First-principles data

Compound  Space group  Method  Net magnetic moment [μB per atom]
monoclinic Cs₂U₂TiS₆  C2/m, No. 12  r2SCAN+rVV10  0.55